{"compound": "NiRhMg4", "space_group": "I422, No. 97", "method": "LDA", "V/N [Å3/atom]": 16.9}
{"compound": "ordered In0.5Al0.5P0.5As0.5", "space_group": "R3m, No. 160", "system": "+0.5% biaxial strain in the (0001) plane", "method": "GFN1-xTB (tight binding)", "V/N [Å3/atom]": 23.8}
{"compound": "PtY", "space_group": "Cmcm, No. 63", "method": "SG4", "lowest zone-centre optic mode frequency (negative when imaginary) [cm^-1]": 78.52}
{"compound": "Hg2Cd4S3TeSe2", "space_group": "Cm, No. 8", "system": "-3.6% biaxial strain in the (001) plane, other dimensions held", "method": "r2SCAN", "remark": "without LO-TO splitting", "highest-frequency Γ mode without LO–TO splitting [cm^-1]": 314}
{"compound": "LuLaO3", "space_group": "P-6m2, No. 187", "method": "r2SCAN+D3(BJ)", "remark": "without LO-TO splitting", "highest-frequency Γ mode without LO–TO splitting [cm^-1]": 638}
{"compound": "SnAs2Se2Te2", "space_group": "R3m", "method": "rVV10", "remark": "without LO-TO splitting", "highest-frequency Γ mode without LO–TO splitting [cm^-1]": 184}
{"compound": "Al6BP7", "space_group": "R3m, No. 160", "method": "r2SCAN", "conduction-band effective mass [mₑ]": 0.21}
{"compound": "TaNi2Al", "space_group": "Fm-3m", "system": "-0.5% biaxial strain in the (001) plane", "method": "r2SCAN", "DOS within ~0.2 eV of EF [states/eV per atom]": 0.547, "mean Fermi velocity ⟨vF⟩ [10⁵ m/s]": 3.836, "strain energy Es [meV/atom]": 0.262, "mean biaxial stress (tension positive) [GPa]": -0.750}
{"compound": "YIr2Zn", "space_group": "R3m", "method": "PET-OMat-S (machine-learned potential)", "lowest zone-centre optic mode frequency (negative when imaginary) [cm^-1]": 74.73}
{"compound": "Zn6Cu", "space_group": "Fm-3m, No. 225", "method": "PBEsol", "V/N [Å3/atom]": 14.5}
{"compound": "VBiPbO5", "space_group": "P-1, No. 2", "system": "at 5 GPa", "method": "CHGNet 0.3.0 (machine-learned potential)", "V/N [Å3/atom]": 14.9}
{"compound": "ZnAgAuHf", "space_group": "F-43m, No. 216", "system": "on the lattice of HfAuCuZn", "method": "PET-OMat-S (machine-learned potential)", "remark": "without LO-TO splitting", "highest-frequency Γ mode without LO–TO splitting [cm^-1]": 164}